PdCoO2 delafossite; MACE-MPA-0 (machine-learned potential); volume: 11.0 Å³ per atom